Computed values

The V_O-V_O complex in monoclinic hafnium oxide (space group #14) (charge -1, spin 1/2, on the O site with 4 Hf at a mean 2.20 Å and the O site with 4 Hf at a mean 2.20 Å, about Ci symmetry) was studied in DD-PBE0 on HSE06 geometries, where its net unpaired spin on all hafnium atoms combined equals 0.74 electrons and its net unpaired spin on all oxygen atoms combined equals 0.26 electrons.

Within PBEsol on HSE06 geometries, a Si_Hf center in ordered Hf0.5Zr0.5O2 (space group #7) (polar orthorhombic phase, Hf and Zr in alternate (001) planes, charge -1, spin 1/2, about C1 symmetry) is found to have a net unpaired spin on all hafnium atoms combined of 0.03 electrons, a net unpaired spin on all oxygen atoms combined of 0.36 electrons, a net unpaired spin on all silicon atoms combined of 0.55 electrons and a net unpaired spin on all zirconium atoms combined of 0.06 electrons.